Calculated properties

harmonic transition-state theory on RPBE//rev-vdW-DF2 run on CH3C(CH3)O* → CH3C(CH2)O* + H* on Ru(0001) (remark: the reactant is unbound in this method, so this means little) finished: base-10 logarithm of the forward reaction rate constant in s⁻¹ at 200 °C = 10.0, base-10 logarithm of the forward reaction rate constant in s⁻¹ at 300 °C = 10.5, base-10 logarithm of the forward reaction rate constant in s⁻¹ at 400 °C = 10.9
r2SCAN run on a-InGaZnO (In:Ga:Zn = 2:2:1), 12 non-hydroxyl O atoms (those within 4 Å of the defect) at interstitial H (charge +1; as a hydroxyl; nearest metals Zn at 2.4 Å, Zn at 2.6 Å, In at 2.7 Å, In at 2.7 Å and In at 2.8 Å) (remark: not checked against measurements; a learned potential made the glass; without the cell's charged background, about 0.2 eV higher per unit of positive charge) finished: mean O 1s ΔBE (initial state, same atoms, defective minus defect-free) = 0.11 eV